When rhombohedral MoTiC2 in #166 is calculated with r2SCAN, the relative energy of the chalcopyrite form is 537 meV per atom.
When rhombohedral TiNaSe2 in #166 is calculated with r2SCAN, the relative energy of the chalcopyrite form is 198 meV per atom.